magnesium germanium phosphide (space group Pca21) by DFT-r2SCAN → volume 22.1 Å³ per atom
W6Sc2CsSi6N18 (space group C2/m) by DFT-r2SCAN → shear modulus 44 GPa, Young's modulus 112 GPa
Co5Ni18O24 (space group P-3m1) by r2SCAN+U (remark: the magnetic order is undecided) → largest atomic moment 2.58 μB, magnetisation 0.03 T, lead of parallel spins over the best other order -96 meV per magnetic atom
Al2InF9 (space group P321) by DFT-r2SCAN → elongation of the equilibrium shape 1.05, flatness of the equilibrium shape 1, share of the equilibrium shape on its main form of face 28 %, mean surface energy of the equilibrium shape 0.94 J/m², formation energy of a 5 nm particle -3.397 eV per atom, sphericity of the equilibrium shape 0.97
Mg25K4 (space group I-43m) by DFT-r2SCAN → volume 26.7 Å³ per atom
Cs2AgCl3 (space group Pnma) by r2SCAN+rVV10 → energy of formation -1.79 eV per atom
Ba2NdTaO6 (space group C2/m) by DFT-r2SCAN → density 7.28 g/cm³, energy above competing phases -45 meV/atom
SnBeCuLiS4(101) surface (space group I-4) by DFT-r2SCAN → surface energy 0.55 J/m²
Co3Zr (space group Cmcm) by DFT-r2SCAN → bulk modulus 160 GPa
GeRuIrTe3(001) surface (space group Pca21), slab: large by RPBE → adsorption energy of OH by RPBE 0.44 eV, adsorption energy of OOH by RPBE 3.70 eV, adsorption energy of OH less that of OOH by RPBE -3.25 eV
Au4Ba (space group P63/mmc) by DFT-r2SCAN → net moment 0.00 μB per atom
Al2BeLa2O7 (space group P-421m) by DFT-HSE06 → calculated band gap 6.12 eV
TiScCN (space group R3m) by DFT-r2SCAN → net moment 0.00 μB per atom
Ga2In12MnMgLiAs16 (space group Fmm2) by r2SCAN+rVV10 → shear modulus 27 GPa, Young's modulus 70 GPa
AlRuTm2(110) surface (space group P4/mmm) by DFT-r2SCAN → work function 3.77 eV
Lu2Ca9O12 (space group C2/m) by DFT-HSE06 → volume 14.2 Å³ per atom